Calculated properties

clean Al(111), band of the rock of CH2 bonded to C and Ru (mixed with the rock of CH3 bonded to C; C-C stretch of CH3 bonded to C; the higher in wavenumber of 2 such; one mode per cell) at the reacting site after the step Ru(dmbd)(CO)3 → Ru(dmbd)(CO)2* + CO* (dmbd = 2,3-dimethylbutadiene), 1.1 nm² surface cell / rev-vdW-DF2 (remark: not checked against measurements; the product may have lower forms) / surface-normal component of the infrared intensity per cell 0.5 km/mol
trisilylamine adsorbed on Ge(100)-(2×1), with one OH and one H on each dimer, and every OH on the same side of the row, coverage 0.78 per nm², reacted: split into Si3NOH9 (with OH from the surface, unbound) and H (on Ge), 1 Si-H bond opened / HSE06-D3//r²SCAN+rVV10 (remark: not checked against measurements; other products may be lower) / energy of reactive adsorption from the gas phase, negative for exothermic adsorption -1.72 eV
gas-phase dissociation PtCpMe3⁻ (rearranged) → PtCpMe2⁻ + CH3 / ωB97M-V//ωB97X-D3(BJ) (remark: not checked against measurements) / dissociation energy (T = 0 K) 0.91 eV
bare Ir(100) following nitrogen adsorption, 10.2 × 10¹⁴ cm⁻² N added, reaction N(g) → N(surface), 1.18 nm² supercell / rev-vdW-DF2//r²SCAN+rVV10 (remark: r2SCAN+rVV10 missed its lab check; a rebuilt layer, which a real surface needn't reach) / cumulative average reaction energy up to this coverage, starting from zero -5.04 eV
Ti in place of Si at the coincident-lattice interface between the Si-terminated (111) face of NiSi<sub>2</sub> and the O-terminated (0001) face of α-quartz SiO<sub>2</sub>, 1 solute per 0.88 nm², 7:4 surface unit cell match, twist angle 19.1°, SiO<sub>2</sub> strain 2.4% and 2.4% / r2SCAN meta-GGA (remark: not checked against measurements; an idealized interface, with no sites tried inside the SiO2; the partner has distorted) / energy of the solute at its most stable segregation site minus that on a substitutional site in bulk NiSi<sub>2</sub> -0.42 eV
GaN(10-10), with one OH on each top Ga and one H on each top N, after replacing 1.0 OH per nm² by F, reaction OH(surface) + HF(g) → F(surface) + H2O(g), 0.99 nm² cell / RPBE//r²SCAN+rVV10 (remark: not checked against measurements) / cumulative average reaction energy up to this coverage, starting from zero -0.31 eV
diamond cubic elemental silicon, Zn substitutional adjacent to O at an interstitial site (Zn<sub>Si</sub>–O<sub>i</sub>), spin state with total moment 0 μB for defect charge 0 and 1 μB for defect charge -1, metastable form of the defect at charge 0 / r2SCAN meta-GGA / ΔQ (0/-1) 3.50 amu^½ Å / maximum atomic displacement between charge states 0 and -1 0.29 angstrom
non-crystalline In–Ga–Zn oxide with [In]:[Ga]:[Zn] = 2:1:2, In atom (bonded to 6 O at 2.06 to 2.27 Å), defect-free quenched configuration #5 / HSE06 on r²SCAN geometries (remark: such values missed their lab check, which had only other elements; a learned potential made the glass) / QCC C_Q for In-115 208 MHz
wurtzite-type Ga<sub>0.67</sub>Sc<sub>0.33</sub>N(0001) capacitor with V-terminated VN(111) electrodes at zero bias, single-domain film 8 cation planes thick, less abundant cation ordered in zigzag chains, VN in the rock-salt structure strained to match the film / LDA on r²SCAN+rVV10 geometries (remark: the same calculation in r2SCAN+rVV10 missed its lab check; an interface reacted; rough, as the potential in the film isn't linear; includes any change in the interface's bonding) / ferroelectric modulation of the electron barrier height (polarisation away from minus towards the electrode) -0.03 eV
TiI4 adsorbed on Si-terminated C54-TiSi2(111) precovered with 3.7 N(CH3)2 per nm², 1.36 nm² cell / r²SCAN+rVV10//rev-vdW-DF2 (remark: the same calculation in rev-vdW-DF2 missed its lab check on clean surfaces) / E<sub>ad</sub> (negative = bound) -0.92 eV
W2C (P-31m), Au on W's site, rich limits set by the pure elements or spontaneous vacancies, ignoring other compounds / optB86b-vdW on r²SCAN geometries (remark: not checked against measurements) / solution energy of Au under W-rich conditions, relative to bulk Au 2.62 eV / solution energy of Au under C-rich conditions, relative to bulk Au 2.55 eV
gaseous PH3 / ωB97X-D3(BJ) / dipole moment 0.72 D
niobium trialuminide (NbAl<sub>3</sub>) (I4/mmm), vacancy-mediated Si diffusion, substituting for Al, as a complex with a vacant Al site / PBEsol on r²SCAN geometries (remark: not checked against measurements) / vacancy–solute binding energy, positive for attraction 0.30 eV
InGaZnO<sub>4</sub> with an amorphous structure, H atom (neighbours Zn at 1.66 Å (which has 3 O), Zn at 1.81 Å (3 O); nearest O at 2.27 and 2.46 Å) at an O vacancy with one H 2.5 Å away (charge 0; as H on metal; the missing O was bonded to 2 In and 2 Zn; the metals nearest to the vacant site are In at 2.3 Å, Zn at 2.4 Å, Zn at 2.4 Å, In at 2.8 Å and Zn at 2.9 Å) / r2SCAN meta-GGA (remark: a learned potential made the glass; it may ionize in a larger cell; this form is never the stable one in HSE06) / integrated s spin density within the atom's PAW sphere 0.006 electrons
an α-In2Se3-type monolayer of Al2SSe2 (S-Al-Se-Al-Se from the bottom), relaxed from a polar start, fourfold metal below and sixfold above / r2SCAN meta-GGA (remark: not checked against measurements; another form is lower than the polar one) / lattice constant 3.690 angstrom / vertical centre-to-centre distance between the highest and lowest atoms 6.08 angstrom / signed height of the middle anion over the average metal z 0.349 angstrom / out-of-plane polarization P_2D (positive upward) -17.88 pC/m / electrostatic potential step ΔV (upper minus lower vacuum) -2.019 V
V_O–H complex near the m-HfO<sub>2</sub>(001)/a-SiO<sub>2</sub> interface, d = 0.8 Å from interface 2 into m-HfO<sub>2</sub> / r2SCAN meta-GGA (remark: one site in one model; not checked against measurements) / H binding energy at fixed charge state q = 0 (free-atom reference, positive = bound) 3.21 eV
amorphous Ga-Zn oxide (Ga:Zn = 5:1), O atom (neighbours Ga at 1.84 Å (which has 4 O), Ga at 1.85 Å (4 O), Ga at 1.92 Å (5 O); 3.8 Å from the defect) at interstitial H (charge -1; as H on metal; nearest metals Ga at 1.6 Å, Ga at 2.6 Å, Ga at 2.7 Å, Ga at 2.8 Å and Zn at 2.9 Å) / LAK ΔSCF on r²SCAN geometries (remark: not checked against measurements; a learned potential made the glass; usually not the lowest form at this charge; without the cell's charged background, about 0.2 eV higher per unit of positive charge) / ΔBE(O 1s) relative to the O mean in the defect-free film 0.81 eV
diffusion of the pair of substitutional Cu and a vacancy on Ta sites along the (11-22) twin boundary in WC-type TaN / RPBE (remark: not checked against measurements; not relaxed in its magnetic state) / migration barrier along the easiest direction, referenced to bulk -0.28 eV / migration barrier in the easiest direction minus the bulk's, plus the segregation energy -3.60 eV
SiO2 on Si(001), Si dangling bond (backed by three Si, a centre of the Pb family) near the interface, 0.9 Å into the Si from interface 1, total charge 0, reaction: Si• + H2 → Si-H + H / r²SCAN + harmonic transition-state theory (remark: one path at one site in one model; the released atom ends up bonded, not free; only H's modes are counted; no tunnelling; the same calculation in HSE06 missed its lab check) / H/D KIE for the forward step at 125 °C 4.8 / H/D KIE for the forward step at 400 °C 2.9
atomic O adsorbed on Al/Co-terminated CoAl(110) precovered with 13.2 O per nm², 0.91 nm² cell / RPBE//rev-vdW-DF2 (remark: the same calculation in rev-vdW-DF2 missed its lab check on clean surfaces; the surface itself rearranges; the layer rearranges into a higher form than its reference, and a lower one may exist; an adsorbed state may be short-lived; may include a further rebuilding of the surface) / formation energy w.r.t. H<sub>2</sub>O(g) + H<sub>2</sub>(g) 1.11 eV / coverage-induced change in adsorption energy from the clean surface (positive if weaker) 1.42 eV
vacant O site near the boundary between non-crystalline Hf<sub>0.5</sub>Zr<sub>0.5</sub>O<sub>2</sub> and non-crystalline SiO<sub>2</sub>, 1.2 Å into the amorphous Hf0.5Zr0.5O2 from interface 1, total charge 0, reaction: the O vacancy + H2 → 2 H on its cations / HSE06 hybrid DFT (remark: one path at one site in one model; may include a change elsewhere in the stack; not checked against measurements) / transition-state energy relative to the isolated neutral site and gas-phase H<sub>2</sub> 0.74 eV / E<sub>FS</sub> − E(site⁰) − E(H<sub>2</sub>, gas) -1.23 eV
gas-phase dissociative ionization e⁻ + VCl3(NHtBu) → VCl2(NHtBu)⁺ + Cl + 2 e⁻ / r²SCAN-D4//ωB97X-D3(BJ) (remark: not checked against measurements) / thermochemical threshold at 0 K 11.26 eV
bare Rh(111), reaction Cu(acac)2 → Cu(acac)* + acac* (dissociative adsorption), 0.99 nm² cell / RPBE//r²SCAN+rVV10 (remark: r2SCAN+rVV10 missed its lab check on barriers; a higher saddle may lie on the way; crowded by its periodic images; its electronic state is in doubt; r2SCAN+rVV10's magnetism here may be an artefact; the saddle covers only a later part of the step; the saddle covers only part of the step) / E<sub>a</sub>,rev 0.62 eV
α-aluminum(III) oxide (R-3c), Rh at an interstitial site (Rh<sub>i</sub>), charge +2, spin 1/2, about Ci symmetry, nucleus: Al with 6 O at 1.82 to 1.99 Å, 3.73 Å from the atom with the most spin, mean of 2 alike / PBEsol on HSE06 geometries / ²⁷Al quadrupolar coupling constant -3.79 MHz / integrated spin magnetization in the atom's Voronoi volume 0.004 electrons